DFT results

ScCuSO (space group R3m) was studied in GGA-PBEsol, where its G<sub>H</sub> equals 21.49 GPa, its Hill Young's modulus E<sub>H</sub> equals 60.29 GPa, its single-crystal elastic constant C11 equals 144.5 GPa, its single-crystal elastic constant C12 equals 50.50 GPa and its single-crystal elastic constant C13 equals 74.72 GPa.
Within PET-OMat-S (machine-learned potential), Al<sub>4</sub>CuNiRh<sub>2</sub> (space group Amm2) is found to have a G<sub>H</sub> of 67.06 GPa, a Hill Young's modulus E<sub>H</sub> of 176.5 GPa, a polycrystalline Poisson's ratio ν (Hill average) of 0.316, a longitudinal sound speed in the polycrystalline material of 6.018 km/s, a transverse elastic wave velocity in the polycrystal of 3.121 km/s and a θ<sub>D</sub> from elastic constants of 440.7 K.
TiTa2Mo (space group F-43m) was studied in PET-OMat-S (machine-learned potential), where its G<sub>H</sub> equals 18.08 GPa, its Hill Young's modulus E<sub>H</sub> equals 52.42 GPa, its relative energy E<sub>rel</sub> (reference: Immm structure) equals 64.87 meV/atom, its polycrystalline Poisson's ratio ν (Hill average) equals 0.449, its longitudinal sound speed in the polycrystalline material equals 4.010 km/s and its transverse elastic wave velocity in the polycrystal equals 1.216 km/s.
Zn<sub>3</sub>Cr (space group I4/mmm) was studied in PET-OMat-S (machine-learned potential), where its G<sub>H</sub> equals 42.61 GPa, its Hill Young's modulus E<sub>H</sub> equals 106.5 GPa, its single-crystal elastic constant C11 equals 97.91 GPa, its single-crystal elastic constant C12 equals 52.09 GPa, its single-crystal elastic constant C13 equals 58.98 GPa and its single-crystal elastic constant C33 equals 101.9 GPa.